Computed values

formula  system  theory  remark  IR intensity gained per cell (single-line equivalent at equal height) [km/mol]
amorphous SiO2 with 4.1 OH/nm²  gain peak (mostly the Si-O stretch of O bonded to Hf and Si; the higher in wavenumber of 2 such) in the infrared difference spectrum (after less before, reacting groups only, field normal to the surface, 20 cm-1 line width) of the step (O)2HfCl2* + H2O → (O)2HfCl(OH)* + HCl (earlier: HfCl4 binds at O-H and loses Cl as HCl, then the grafted group loses Cl as HCl to another O-H), simulation cell of 1.5 nm²  r2SCAN+rVV10  not checked against measurements; one small patch, and a learned potential made the glass; the product may have lower forms  94
uncovered (0001) face of cobalt  gain peak (mostly the wag of CH2 bonded to C and S) in the infrared difference spectrum (after less before, reacting groups only, field normal to the surface, 20 cm-1 line width) of the step EtSH → SEt* + H* (EtSH dissociates at a bond to H), simulation cell of 0.8 nm²  r2SCAN+rVV10  not checked against measurements; the product may have lower forms  12
uncovered (0001) face of ruthenium  gain peak (mostly the symmetric C-H stretch of CH2 bonded to C and Ru) in the infrared difference spectrum (after less before, reacting groups only, field normal to the surface, 20 cm-1 line width) of the step Pt(MeCp)Me3 → C9H15Pt* + H* (Pt(MeCp)Me3 dissociates at a C-H bond of the ring's methyl), simulation cell of 1.0 nm²  r2SCAN+rVV10  not checked against measurements; the product may have lower forms  1.7
hydroxylated α-Al2O3(1-102), with 4.1 terminal OH and 4.1 bridging OH per nm²  gain peak (mostly the bend of OH bonded to three Al; the highest in wavenumber of 3 such) in the infrared difference spectrum (after less before, reacting groups only, field normal to the surface, 20 cm-1 line width) of the step O-H* + HfCl4 → O-HfCl3* + HCl, 1.2 nm² cell  r2SCAN+rVV10  not checked against measurements; the product may have lower forms  17